DFT results

Formula	Space group	Theory	Lowest optical-branch frequency at the BZ center (negative for an imaginary mode) [cm-1]
tetragonal Ti4RhIn	#123	MACE-MPA-0 (machine-learned potential)	87.34